Computed values

Formula & Space group & Functional & Remark & ΔH$_{f}$ [eV per atom] \\
\hline
Hf$_{2}$ZrTi$_{3}$In$_{2}$ & Fmmm, orthorhombic & vdW-DF-cx & doubtful: it includes the strain energy of another functional's geometry & -0.14 \\
Ca$_{3}$ZnAl$_{3}$Ge$_{2}$ & P$\bar{6}$2m, hexagonal & r2SCAN & - & -0.51 \\
Cu$_{4}$Ge$_{2}$SeS$_{5}$ & P1, triclinic & SevenNet-0+D3(BJ) (machine-learned potential) & - & -0.35 \\
Pt$_{8}$Sn & I4/mmm, tetragonal & r2SCAN-L & doubtful: it includes the strain energy of another functional's geometry & -0.15 \\
Ga$_{2}$Si$_{2}$O$_{7}$ & C2/m, monoclinic & HSE06 & - & -2.46 \\
AgIn4 & I4/m & OFR2 & doubtful: it includes the strain energy of another functional's geometry & 0.04 \\
Ir3CuAl4 & P4/mmm & MACE-MPA-0 (machine-learned potential) & - & -0.77 \\
Hf$_{3}$Zr$_{2}$N$_{4}$ & C2/m, monoclinic & SevenNet-l3i5 (machine-learned potential) & - & -1.62 \\
SrNb2O6 & P21/c & MACE-MPA-0+D3(BJ) (machine-learned potential) & - & -2.98 \\
CdSn2S3 & Imm2 & PET-MAD-S 1.6 (machine-learned potential) & doubtful: it includes the strain energy of another functional's geometry & -0.53 \\
CaCo$_{4}$Sn$_{6}$ & I$\bar{4}$2m, tetragonal & BLYP & doubtful: it includes the strain energy of another functional's geometry & -0.04 \\
WFePt2 & P4/mmm & MACE-MPA-0 (machine-learned potential) & - & -0.23 \\